Calculated properties

Be₃Pb₃S₂Se₄ in Cm, +1.5% strain along [010], no Poisson relaxation / r2SCAN / calculated direct band gap 1.667 eV